First-principles data

ωB97M-V/SMD//B3LYP-D4 with no outer waters and a literature proton hydration energy gives the aqueous equilibrium C6H8O7 ⇌ C6H7O7⁻ + H⁺ (ligand, in any protonation state: citrate) (remark: this method missed its lab check; the method's mean absolute error on like measurements is 3.0 log units) a pKa (25 °C) of 3.1 and a ΔG°_rxn(25 °C) of 17.8 kJ/mol.